evGW0@r2SCAN predicts that ZrTeSe4 (space group C2/m) has a theoretical minimum direct energy gap of 0.992 eV.

AM05 predicts that Cs3K2AgSb2 (space group R-3m, no. 166) (-3.6% equibiaxial strain in (10-10)) has a theoretical minimum direct energy gap of 1.424 eV.

PBEsol gives Sc2In3AlN6 (space group P3m1) a theoretical minimum direct energy gap of 1.403 eV.

r2SCAN predicts that ordered In0.8Al0.1Ga0.1P0.6Sb0.4 (space group C2, no. 5) (strained +4.5% in shear between [100] and [010]) has a theoretical minimum direct energy gap of 0.294 eV.

HSE06 gives CaIrAlO6 (space group P-31c, no. 163) (same cell size and shape as BaIrAlO6) (remark: doubtful) a theoretical minimum direct energy gap of 0.173 eV.

r2SCAN gives KBrF6 (space group R-3m, no. 166) a theoretical minimum direct energy gap of 4.068 eV.

GW (G₀W₀@PBE) predicts that GeSiO4 (space group C2221) (+1.5% biaxial strain in the (010) plane) has a theoretical minimum direct energy gap of 7.467 eV.

RS-DDH gives Ag3TlHfS4 (space group P-43m, no. 215) a theoretical minimum direct energy gap of 3.834 eV.

rVV10 predicts that Pd2TeSeO6 (space group Cm, no. 8) (uniaxial ε_[010] = +2%, ε⊥ = 0) has a theoretical minimum direct energy gap of 0.927 eV.

HSE06 predicts that CaZn2O3 (space group Immm, no. 71) (under 10 GPa) has a theoretical minimum direct energy gap of 3.908 eV.

r2SCAN+D3(BJ) gives TiS3 (space group P21/m, no. 11) (strained +3.6% in shear between [100] and [010]) a theoretical minimum direct energy gap of 0.448 eV. Experiment gives unstrained TiS3 (P21/m) a band gap of 1.3 eV.

HSEsol predicts that C24H18N6 (space group P-1, no. 2) (under 0.5 GPa) has a theoretical minimum direct energy gap of 0.517 eV.

HSE06 predicts that ordered Si0.5Ge1.5N2O (space group P1, no. 1) ((001) in-plane biaxial strain of +4.5%, no out-of-plane cell relaxation) has a theoretical minimum direct energy gap of 4.079 eV and a mean in-plane stress (negative in compression) of 12.81 GPa.

TPSSh predicts that InGaAlSb3 (space group Cm) (-1.5% uniaxial strain along [001]) (remark: doubtful: the k-mesh, or the interpolation on it, may be too coarse) has a theoretical minimum direct energy gap of 0.918 eV.

r2SCAN gives CdAlSbSe (space group R3m) a theoretical minimum direct energy gap of 0.883 eV.

DD-RSH-CAM gives Al2SSe2 (space group Cc, no. 9) (+1% uniaxial deformation along [001]) a theoretical minimum direct energy gap of 4.163 eV.

HSE06 gives chalcopyrite-type ZnSnSb2 a theoretical minimum direct energy gap of 0.480 eV. Experiment gives it a band gap of 0.4 eV (chalcopyrite).

HSE06 predicts that Ba2HgMoO6 (space group I4/m, no. 87) (remark: doubtful: two programs disagree under PBEsol) has a theoretical minimum direct energy gap of 3.327 eV.

mBJ gives CsRbNiH4 (space group I-4m2) a theoretical minimum direct energy gap of 2.342 eV.

AM05 predicts that Ca2CrN3 (space group P-1, no. 2) has a theoretical minimum direct energy gap of 0.809 eV.

HSE06 gives ordered Sc0.25Ga0.75N (space group P-43m, no. 215) a theoretical minimum direct energy gap of 3.706 eV.

HSE06 gives SrCa2As2 (space group P-3m1, no. 164) a theoretical minimum direct energy gap of 2.400 eV.

evGW0@r2SCAN gives Ca2ZnO3 (space group P-3m1) a theoretical minimum direct energy gap of 5.427 eV.

PBEsol gives Sr3Sc2O6 (space group I4/mmm, no. 139) a theoretical minimum direct energy gap of 2.599 eV.